{"compound": "Cu4In3AlSe8", "space_group": "P1", "system": "Pb substituting for In (site 1 of 3), 1 in 6", "method": "r²SCAN+SOC", "remark": "doubtful: it includes the strain energy of another functional's geometry", "substitution energy [eV]": 1.37}
{"compound": "Ca2Pd3Al4Ge", "space_group": "P-4m2", "system": "Sr substituting for Ca, 1 in 8", "method": "GGA-PBEsol", "substitution energy [eV]": 0.13}
{"compound": "Sn3Pb4S4Se3", "space_group": "No. 8", "system": "substitutional Sb on the S site (site 3 of 4), 1/12 substitution", "method": "PET-OMat-S (machine-learned potential)", "substitution energy [eV]": 1.61}
{"compound": "ReMo2NbS8", "space_group": "No. 25", "system": "substitutional As on the S site (next to 1 Mo and 2 Re), 1/16 substitution", "method": "r²SCAN+D3(BJ)", "substitution energy [eV]": 0.40}
{"compound": "Rh4LaSr2Sb3", "space_group": "No. 21", "system": "substitutional Co on the Rh site (site 1 of 3), 1/12 substitution", "method": "r²SCAN", "remark": "doubtful: it includes the strain energy of another functional's geometry", "substitution energy [eV]": 0.97}
{"compound": "ordered In0.25Ga0.75Te0.75Se0.25", "space_group": "No. 156", "system": "substitutional Ge on the Ga site (site 1 of 3), 1/12 substitution", "method": "LAK", "remark": "doubtful: it includes the strain energy of another functional's geometry", "substitution energy [eV]": 1.57}
{"compound": "silver potassium carbonate", "space_group": "No. 73", "system": "substitutional F on the O site (4-fold site), 1/12 substitution", "method": "r²SCAN", "substitution energy [eV]": 1.10}
{"compound": "ordered LiCl0.75Br0.25", "space_group": "No. 221", "system": "substitutional Ag on the Li site (next to 6 Cl), 1/16 substitution", "method": "SevenNet-l3i5 (machine-learned potential)", "substitution energy [eV]": 2.86}